Computed values

r2SCAN+rVV10 run on Se6Sn2Te (space group C2/m) finished: mean electron effective mass = 0.34 m_e